First-principles data

Sc2HfTiIr4 (space group Pm), (001) surface; PET-MAD, on structures that it relaxed and DFT didn't (remark: on the first side of (001), with the saddle 0.67 eV below the gas); barrier to splitting gaseous CO by a learned potential, which relaxed the structures: 0.00 eV